Sn₃SiO₈ [Immm, orthorhombic] | GGA-PBEsol | volume: 11 Å³ per atom
Cs₂Ga₂BiAsO [Cm, monoclinic] | revPBE0 | calculated band gap: 1.6 eV
ZrS2 [P63mc], -1.5% biaxial strain in the (0001) plane | HSE06+D3 | volume: 23 Å³ per atom
CaPt2Ge2 [I4/mmm] | r2SCAN-L | formation energy: -0.7 eV per atom
CsPbBr₃ [Cmcm, orthorhombic] | r²SCAN | longest distance from Br to its first shell of neighbours: 3.066 Å
Pd₂Te [P6₃/mmc, hexagonal] | r2SCAN-L | volume: 20 Å³ per atom
TaTiW [Imma, orthorhombic] | GGA-PBEsol | resistivity at 300 K: 39 μΩ cm
kesterite Ag₂ZnGeS₄ [I4̄, tetragonal] | GGA-PBEsol | calculated band gap: 0.8 eV [measured: Ag2ZnGeS4 (phase not stated): band gap 2.5 eV (powder)]
PtCoZnGa [F4̄3m, cubic] | HSE (remark: not the ground state) | volume: 14 Å³ per atom
tetragonal CHN, under an applied pressure of 3 GPa | DFT-LDA | calculated smallest direct gap: 5.301 eV
RbK₄AuSb₂ [R3̄m, rhombohedral] | GGA-PBEsol | volume: 36 Å³ per atom
Cd₂HgZnTe₂SeS [Pmm2, orthorhombic] | r²SCAN | hole mass (harmonic mean over directions): 0.529 m_e | highest zone-centre vibration of the computed cell: 256.1 cm⁻¹ | energy of mixing from Cd2HgZnSe3S and Cd2HgZnTe3S in the Pmm2 structure: 14.75 meV/atom
VPd₃Cu₂ [P4/mmm, tetragonal] | r²SCAN | formation energy: -0.2 eV per atom
MoP [Fm3̄m, cubic] | HSE | density of states within about 0.2 eV of the Fermi level: 0.904 states/eV per atom | mean Fermi velocity: 5.590 10⁵ m/s
FeAgO₄ [I4̄, tetragonal] | optB86b-vdW (remark: doubtful: it includes the strain energy of another functional's geometry) | formation energy: -0.6 eV per atom
Zn₄Se₂STe [Pm, monoclinic] | rVV10+U | volume: 24 Å³ per atom
CaScSb [I4/mmm] | r²SCAN | bulk modulus: 52 GPa
Ta₂W₄Ti [R3̄m, rhombohedral] | EAM (force field) | elastic constant C44: 92.77 GPa | Poisson's ratio (Hill average): 0.301 | longitudinal speed of sound in a polycrystal: 4.703 km/s | transverse speed of sound in a polycrystal: 2.511 km/s | elastic Debye temperature: 326.9 K
LuFCl₂ [C2/c, monoclinic], under an applied pressure of 8 GPa | GGA-PBEsol | volume: 17 Å³ per atom
LaYTl2Te4 [P2/m] | BEEF-vdW (remark: doubtful) | mean electron effective mass: 0.86 electron masses
Pb₂Ti₃O₈ [C2/m, monoclinic], +0.5% (010) biaxial strain | LDA+U | calculated band gap: 2.1 eV
zincblende ZnS [F4̄3m, cubic] | GGA-PBEsol | mean electronic relative permittivity: 6.063 | long-wavelength refractive index (mean over directions): 2.462 | birefringence (extraordinary less ordinary index): 0.000 [measured: electronic permittivity 5.13 (cubic), refractive index 2.3 (cubic, at 1060 nm, 298 K); ZnS (wurtzite, P63mc): size of the birefringence 0.004 (single crystal, at 1400 nm)]
MgGeAsP [I2₁2₁2₁, orthorhombic] | AK13 | calculated band gap: 2.2 eV
Au3Cu5 [Cmmm], +2.4% biaxial strain in the (001) plane | r2SCAN+SOC | density of states within about 0.2 eV of the Fermi level: 0.255 states/eV per atom | energy relative to the unstrained cell: 5.334 meV/atom | mean in-plane stress, positive in tension: 2.312 GPa